Simulation summary

crystal	space group	system	functional	remark	isotropic ²⁹Si hyperfine coupling a [MHz]	axial ²⁹Si hyperfine coupling b (A∥ = a + 2b) [MHz]
4H-SiC	P63mc	Cl on C's site next to vanadium (V, which isn't a vacancy) on Si's site, 4H polytype, charge 0, spin 1, on the quasi-cubic site of C and the quasi-cubic site of Si, about Cs symmetry, nucleus: Si with 4 C at 1.84 to 1.90 Å, 3.16 Å from the atom with the most spin, mean of 4 alike	PBEsol on HSE06 geometries	the isotropic part lacks core polarization	-6.45	-0.53